DFT results

With DFT-r2SCAN, we obtain for the KHg2-type Al2Sr(110) surface (Al-terminated, with Sr beneath) a work function of 2.87 eV.

With DFT-r2SCAN, we obtain for the (001) face of tetragonal Pt3Sb (platinum antimonide) (I4/mmm) (terminated by half a layer of Sb, with 2 Pt beneath) a work function of 4.86 eV.

Calculations on the (110) face of cubic CuZr2S4 (copper zirconium sulfide) (Fd-3m) (ZrS2-terminated, with CuZrS2 beneath) with DFT-r2SCAN yield a work function of 4.73 eV.

With DFT-r2SCAN, we obtain for the (001) surface of CeCr2Si2C (P4/mmm) (ending in Ce over Si) a work function of 2.45 eV.

Calculations on the (100) face of orthorhombic Ag2InSnS4 (silver indium tin sulfide) (Pmn2_1) (InSnS2-terminated, with S beneath) with r2SCAN+rVV10 yield a work function of 4.70 eV.

With DFT-r2SCAN, we obtain for the (0001) face of rhombohedral YScMg2Ag4 intermetallic (R-3m) (terminated by half a layer of Ag, with Y beneath) a work function of 3.18 eV.

Calculations on the (100) surface of Er2ReB6 (Pbam) (ending in B over half a plane of B and Er) with DFT-r2SCAN yield a work function of 4.09 eV.

Calculations on the (110) surface of Pr5GeSi2 (I4/mcm) (ending in half a plane of Pr2Ge2 over 2 Pr) with DFT-r2SCAN yield a work function of 2.86 eV.